Computed values

| crystal | system | theory | association energy (Al_Zn^{+1} + In_Zn^{+1} → (Al_Zn-In_Zn)^{+2}, positive if bound) [eV] |
|---|---|---|---|
| zinc oxide | complex formed by In replacing Zn and Al replacing Zn (In_Zn–Al_Zn) | PBE0 | -0.48 |